DFT results

crystal & space group & system & method & remark & segregation energy (on the site nearest the fault plane, negative if bound, from the bulk's cubic site, from the side of the polar fault on which the guest's energy is lower) [eV] & segregation energy (on the lowest site near the fault, negative if bound, from the bulk's cubic site, from the side of the polar fault on which the guest's energy is lower) [eV] \\
\hline
hexagonal CSi & P6$_{3}$mc & substitutional P on the C site at the (4,4) quadruple Shockley stacking fault on the (0001) plane, 4H polytype, Zhdanov stacking sequence running towards the silicon face, in the +1 charge state & PBEsol on rescaled r²SCAN geometries (VASP) & not checked against measurements; uncertain by about 0.01 eV from the potential step across the fault & 0.147 & 0.104 \\